First-principles data

crystal	symmetry	system	theory	result
Sb2TeO8	No. 2	no spin	r²SCAN	density 6.43 g/cc; cohesive energy of the solid 3.87 eV/atom
thortveitite-type Sc2Ge2O7	C2/m	-	r²SCAN	density 4.20 g/cc; cohesive energy of the solid 6.01 eV/atom
Pt3CaP2F2	No. 12	-	r²SCAN	density 9.34 g/cc; E_compound − E_competing phases 150 meV atom⁻¹; cohesive energy of the solid 5.24 eV/atom; electronic DOS g(E_F) 0.25 per eV per atom
Bi2Ni4S	No. 63	-	r²SCAN+rVV10	density 10.19 g/cc; E_compound − E_competing phases 110 meV atom⁻¹; cohesive energy of the solid 4.04 eV/atom; electronic DOS g(E_F) 0.54 per eV per atom